First-principles data

rutile TiO2 with 1 Al for Ti and 1 Ta for Ti in 8 formula units, lowest arrangement found, (101) film clamped to the lattice of RuO2, space group P1, the ideal rutile cell's axes by DFT (PBEsol) (remark: the same calculation in r2SCAN+rVV10 missed its lab check; for one orientation of the dopants; r2SCAN+rVV10 missed a lab check of how strain shifts anatase's soft mode; undoped rutile TiO2 comes out much too soft) -> wavenumber of the soft transverse optical phonon polarised along a 68 cm⁻¹, ω_soft (E ∥ b) 68 cm⁻¹, soft-mode frequency along the c axis 113 cm⁻¹, Δε_soft/ε_ion along a 0.16, soft-mode fraction of the ionic dielectric constant along b 0.13, fraction of the c-axis ionic permittivity due to the soft mode 0.12
Ga/W co-substituted rutile TiO₂ (2 Ga and 1 W per 8 f.u., each replacing one Ti), lowest-energy configuration found, zero stress, space group C2/m, axes of the ideal rutile cell with a ≤ b by DFT (LDA) (remark: the same calculation in r2SCAN+rVV10 missed its lab check; functionals disagree on whether it's polar; its symmetry isn't settled; undoped rutile TiO2 comes out much too soft) -> wavenumber of the soft transverse optical phonon polarised along a 8 cm⁻¹, ω_soft (E ∥ b) 8 cm⁻¹, soft-mode frequency along the c axis 129 cm⁻¹, Δε_soft/ε_ion along a 0.92, soft-mode fraction of the ionic dielectric constant along b 0.92, fraction of the c-axis ionic permittivity due to the soft mode 0.29
Sr₄Ti₃O₁₀ in the Ruddlesden-Popper structure, (001) film at -1% biaxial strain, space group Cmce, the ideal Ruddlesden-Popper cell's axes a ≤ b by DFT (PBEsol) (remark: the same calculation in r2SCAN+rVV10 missed its lab check; r2SCAN+rVV10 missed a lab check of how strain shifts anatase's soft mode) -> wavenumber of the soft transverse optical phonon polarised along a 78 cm⁻¹, ω_soft (E ∥ b) 78 cm⁻¹, soft-mode frequency along the c axis 181 cm⁻¹, Δε_soft/ε_ion along a 0.13, soft-mode fraction of the ionic dielectric constant along b 0.13, fraction of the c-axis ionic permittivity due to the soft mode 0.33
La/Al co-doped SrTiO₃ perovskite (1 La replacing Sr and 1 Al replacing Ti per 4 f.u.), lowest arrangement found, (001) film clamped to the lattice of SrVO3, space group P2, pseudocubic axes a ≤ b by DFT (LDA) (remark: the same calculation in r2SCAN+rVV10 missed its lab check; for one orientation of the dopants; r2SCAN+rVV10 missed a lab check of how strain shifts anatase's soft mode; omits the quantum motion that keeps real SrTiO3 non-polar) -> wavenumber of the soft transverse optical phonon polarised along a 101 cm⁻¹, ω_soft (E ∥ b) 65 cm⁻¹, soft-mode frequency along the c axis 154 cm⁻¹, Δε_soft/ε_ion along a 0.12, soft-mode fraction of the ionic dielectric constant along b 0.11, fraction of the c-axis ionic permittivity due to the soft mode 0.11
perovskite SrHfO₃ with 2 substitutional La_Sr and 1 V_Sr in 8 formula units, lowest-energy configuration found, zero stress, space group Pm, pseudocubic axes with a ≤ b ≤ c by r²SCAN+rVV10 (remark: this method missed its lab check) -> wavenumber of the soft transverse optical phonon polarised along a 130 cm⁻¹, ω_soft (E ∥ b) 248 cm⁻¹, soft-mode frequency along the c axis 225 cm⁻¹, Δε_soft/ε_ion along a 0.11, soft-mode fraction of the ionic dielectric constant along b 0.10, fraction of the c-axis ionic permittivity due to the soft mode 0.16
perovskite SrTiO3 with 1 Zn for Ti and 2 La for Sr in 4 formula units, lowest arrangement found, stress-free, space group P1, pseudocubic axes a ≤ b ≤ c by DFT (PBEsol) (remark: the same calculation in r2SCAN+rVV10 missed its lab check; the cell is polar, so this may be a frozen ferroelectric's response; omits the quantum motion that keeps real SrTiO3 non-polar) -> wavenumber of the soft transverse optical phonon polarised along a 88 cm⁻¹, ω_soft (E ∥ b) 140 cm⁻¹, soft-mode frequency along the c axis 142 cm⁻¹, Δε_soft/ε_ion along a 0.70, soft-mode fraction of the ionic dielectric constant along b 0.11, fraction of the c-axis ionic permittivity due to the soft mode 0.33
rock-salt MgO with 4 Be for Mg in 16 formula units, lowest arrangement found, stress-free, space group Pmn21, pseudocubic axes a ≤ b ≤ c by r²SCAN+rVV10 (remark: this method missed its lab check) -> wavenumber of the soft transverse optical phonon polarised along a 355 cm⁻¹, ω_soft (E ∥ b) 355 cm⁻¹, soft-mode frequency along the c axis 335 cm⁻¹, Δε_soft/ε_ion along a 0.10, soft-mode fraction of the ionic dielectric constant along b 0.10, fraction of the c-axis ionic permittivity due to the soft mode 0.16
Y/Al co-doped SrTiO₃ perovskite (2 Y replacing Sr and 2 Al replacing Ti per 8 f.u.), one SQS supercell relaxed to zero stress, P1 symmetry, pseudocubic a ≤ b ≤ c by DFT (PBEsol) (remark: the same calculation in r2SCAN+rVV10 missed its lab check; the cell is polar, so this may be a frozen ferroelectric's response; omits the quantum motion that keeps real SrTiO3 non-polar) -> wavenumber of the soft transverse optical phonon polarised along a 117 cm⁻¹, ω_soft (E ∥ b) 69 cm⁻¹, soft-mode frequency along the c axis 69 cm⁻¹, Δε_soft/ε_ion along a 0.11, soft-mode fraction of the ionic dielectric constant along b 0.12, fraction of the c-axis ionic permittivity due to the soft mode 0.25
perovskite phase of AgTaO₃, fully relaxed, R3̄c, pseudocubic setting, a ≤ b ≤ c by DFT (PBEsol) (remark: the same calculation in r2SCAN+rVV10 missed its lab check; the soft mode is very sensitive to the pseudopotentials) -> wavenumber of the soft transverse optical phonon polarised along a 48 cm⁻¹, ω_soft (E ∥ b) 48 cm⁻¹, soft-mode frequency along the c axis 48 cm⁻¹, Δε_soft/ε_ion along a 0.23, soft-mode fraction of the ionic dielectric constant along b 0.23, fraction of the c-axis ionic permittivity due to the soft mode 0.24
periodic (100) heterostructure of rutile-structured TiO₂ and HfO₂, alternating 3 and 1 cation layers, zero stress, space group P2, axes of the ideal rutile cell by DFT (LDA) (remark: the same calculation in r2SCAN+rVV10 missed its lab check; the cell is polar, so this may be a frozen ferroelectric's response; undoped rutile TiO2 comes out much too soft) -> wavenumber of the soft transverse optical phonon polarised along a 155 cm⁻¹, ω_soft (E ∥ b) 155 cm⁻¹, soft-mode frequency along the c axis 82 cm⁻¹, Δε_soft/ε_ion along a 0.34, soft-mode fraction of the ionic dielectric constant along b 0.35, fraction of the c-axis ionic permittivity due to the soft mode 0.43
anatase TiO2 with 2 Zn for Ti and 2 O vacancies in 8 formula units, lowest arrangement found, stress-free, space group P21, the ideal anatase cell's axes a ≤ b by DFT (LDA) (remark: the same calculation in r2SCAN+rVV10 missed its lab check; the anatase cell is probably only metastable; the anatase cell is partly reconstructed) -> wavenumber of the soft transverse optical phonon polarised along a 461 cm⁻¹, ω_soft (E ∥ b) 111 cm⁻¹, soft-mode frequency along the c axis 228 cm⁻¹, Δε_soft/ε_ion along a 0.13, soft-mode fraction of the ionic dielectric constant along b 0.26, fraction of the c-axis ionic permittivity due to the soft mode 0.14
anatase (TiO₂)_8 containing 1 substitutional Zr at Ti positions, fully relaxed, P4̄2m, axes of the ideal anatase cell, a ≤ b by DFT (LDA) (remark: the same calculation in r2SCAN+rVV10 missed its lab check) -> wavenumber of the soft transverse optical phonon polarised along a 109 cm⁻¹, ω_soft (E ∥ b) 109 cm⁻¹, soft-mode frequency along the c axis 309 cm⁻¹, Δε_soft/ε_ion along a 0.18, soft-mode fraction of the ionic dielectric constant along b 0.18, fraction of the c-axis ionic permittivity due to the soft mode 0.42